{"formula": "ordered CdHg2SnTe3.5S0.5", "sg": "I4/mmm, No. 139", "xc": "SevenNet-l3i5 (machine-learned potential)", "bulk elastic modulus [GPa]": 46}